Simulation summary

Formula & Symmetry & Case & Theory & Remark & Result & measured \\
\hline
TeSe$_{11}$ & C2 & - & r2SCAN+D3(BJ) & - & electron effective mass m* 0.22 m₀ & - \\
CuPt-ordered InGaSb$_2$(11-20) & R3m & slab thickness = 6.6 Å & LDA & - & surface energy 0.58 J/m² & - \\
In$_2$AlP$_3$(10-10) & P-3m1 & slab thickness = 6.5 Å & GGA-PBEsol & - & theoretical band-gap energy 0.00 eV & - \\
Pb$_2$HfSnO$_6$ & Amm2 & - & GGA-PBE & - & cell length a 4.168 Å; b-axis lattice constant 8.288 Å; ρ 9.291 g/cm^3; average nearest-neighbor distance 2.155 Å; average distance d$_{avg}$ from Sn to the 5 nearest atoms 2.075 Å & - \\
Ni & Fm-3m & neutral H interstitial ($\mathrm{H_{i}}$), 27-atom supercell, elemental reference states & LDA & - & defect formation energy -0.22 eV & - \\
CsCl & Pm-3m & - & LDA & - & formation energy -2.17 eV per atom & formation enthalpy -106.3 kcal/mol, or -2.305 eV/atom (from solid metal and gaseous halogen) \\
Chevrel-phase Mo6InSe8 & R-3 & S substituting for Se (3-fold site), 1 in 16 & GGA-PBEsol & - & cell length a 9.418 Å; c 11.82 Å; avg. dopant–NN distance (3 neighbors) 2.374 Å; per-atom volume change ΔV/V$_0$ -0.798 % & - \\
HfZrN(100) & Pmn2$_1$ & slab thickness = 8.2 Å & r²SCAN & - & workfunction 3.19 eV & - \\
Ga$_6$InAlN$_8$ & P1 & - & MACE-MPA-0 (machine-learned potential) & - & formation energy -0.56 eV per atom & - \\
AlCu(11-20) & R-3m & slab thickness = 6.9 Å & GGA-PBEsol & - & average nearest-neighbor distance 2.530 Å; height difference between the highest and lowest nuclei in the film 5.637 Å; smallest interatomic separation 2.454 Å & - \\
wurtzite CdSe & - & - & GGA-PBE & - & theoretical band-gap energy 0.65 eV & band gap 1.74 eV (hexagonal) \\
α-quartz GeO2 & P3221 & (0001) surface, 9.6 Å film & LDA & - & IP 8.58 eV & - \\
NiPb$_3$P$_4$(100) & I-42m & slab thickness = 8.9 Å & r²SCAN & doubtful: it includes the strain energy of another functional's geometry & surface energy 0.35 J/m² & - \\
Ba$_3$Sr$_2$CdO$_6$ & Pmmm & - & GGA-PBEsol & - & electron effective mass m* 0.40 m₀ & - \\
CsCl-type MnRh(110) & - & slab thickness = 4.2 Å & PW91 & - & magnetization M 2.05 μB/atom & - \\
In2GaP3 & P3m1 & - & B3LYP & - & theoretical largest energy gap near the Fermi level 1.696 eV; theoretical E$_{LUMO}$ − E$_{HOMO}$ 1.696 eV & - \\
Hf$_2$Zr$_2$NbN$_5$ & R3m & substitutional P impurity at the N site ($\mathrm{P_{N}}$) (next to 3 Hf and 3 Nb), site fraction 1/20 & GGA-PBE & doubtful & substitution energy 2.17 eV & - \\
RbCdBr3 & Pm-3m & - & rev-vdW-DF2 & - & longitudinal sound velocity v$_l$ (polycrystalline) 3.245 km s⁻¹; isotropic aggregate V$_S$ 1.732 km s⁻¹; Debye temperature from elastic constants 178.4 K & - \\
Ag$_2$PdO$_2$(010) & Immm & slab thickness = 4.6 Å & r²SCAN & - & workfunction 5.00 eV & - \\
HfZrSi2 & Pmn21 & neutral Si vacancy (next to 4 Hf, 2 Si and 3 Zr), 32-atom cell & GGA-PBEsol & - & density of states within about 0.4 eV of the Fermi energy 0.424 states/eV per atom & - \\
WSSe & P-3m1 & two-dimensional (2D) nanosheet, 1 ML & RPBE & doubtful & IP 4.92 eV & - \\
KCaCO$_3$F(11-20) & P-6m2 & slab thickness = 12.9 Å & GGA-PBE & - & surface energy 0.42 J/m² & - \\
GeSiO$_4$(010) & Cmmm & slab thickness = 12.3 Å & GGA-PBE & - & IP 7.96 eV & - \\
RbBe$_2$BO$_3$F$_2$ & R32 & neutral B vacancy defect ($\mathrm{Vac_{B}}$), 36-atom supercell, elemental reference states & LAK & doubtful: it includes the strain energy of another functional's geometry & defect formation energy 11.98 eV & - \\